Calculated properties

We ran r2SCAN-L on palladium-site platinum (4-fold site) in orthorhombic Y₂Pd₃AgAl₄ in C222, no. 21 (sublattice concentration 1/9) and found that its average DOS within approximately ±0.4 eV of the Fermi level is 0.603 states/eV per atom.
When tetragonal Zr₈CuNiGa₂ in P422, no. 89 is calculated with HSE12s, the average DOS within approximately ±0.4 eV of the Fermi level is 0.971 states/eV per atom.